Calculated properties

An O atom (bonded to 1 Ga and 2 Zn; 3.33 Å from the defect) at an O vacancy holding one H (charge +1; as H on metal; the missing O was bonded to 1 In, 1 Ga and 2 Zn; nearest metals Ga at 1.9 Å, In at 2.2 Å, Zn at 2.3 Å, Zn at 2.5 Å and Zn at 3.6 Å) in amorphous InGaZnO4 (cooled at 270 K/ps) was studied in r2SCAN (remark: such values missed their lab check; a learned potential made the glass; includes a lasting rearrangement of the glass), where its NQCC C_Q for ¹⁷O equals 5.10 MHz and its electric-field-gradient (EFG) asymmetry η equals 0.56.